Simulation summary

r2SCAN+D3(BJ) gives an atomically thin sheet of Sn2O3 (space group C2/m, #12) (1 ML) a calculated band gap E_g of 2.41 eV.

BEEF-vdW predicts that HfAgZn (space group P-62m, #189) has a calculated band gap E_g of 0.00 eV.

DFT (r2SCAN) predicts that the (001) surface of Ta (space group Im-3m) (8.2 Å film) has a calculated band gap E_g of 0.00 eV. Experiment gives bulk Ta (Im-3m) a band gap of 0 eV (a metal, no gap).

DFT (PBEsol) predicts that the (010) surface plane of SrNi5P2 (space group Immm, #71) (12.9 Å thin film) has a calculated band gap E_g of 0.00 eV.

hybrid DFT (HSE06) gives Cs2AsP2 (space group C2/m, #12) a calculated band gap E_g of 1.29 eV.

N12 gives the (001) surface of YbPdZn (space group Pnma) (3.9 Å film) (remark: 4f levels left out) a calculated band gap E_g of 0.00 eV.

DFT (r2SCAN) gives Cd2ZrO4 (space group P4_322, #95) a calculated band gap E_g of 2.36 eV.

HSE12+SOC predicts that the (010) surface plane of LiTlZnSe2 (space group C2/m, #12) (4.1 Å thin film) has a calculated band gap E_g of 3.14 eV.

DFT (r2SCAN) gives Sr3GeN3 (space group R-3, #148) a calculated band gap E_g of 0.42 eV.

sX-LDA predicts that BaPo (space group Fm-3m) has a calculated band gap E_g of 1.67 eV.

DFT (PBEsol) gives the (11-20) surface plane of Hf10Ga6C (space group P-31m, #162) (7.9 Å thin film) a calculated band gap E_g of 0.00 eV.

DFT (r2SCAN) predicts that the (101) surface of Zr4NiBi2 (space group I4/mcm) (9.2 Å film) has a calculated band gap E_g of 0.00 eV.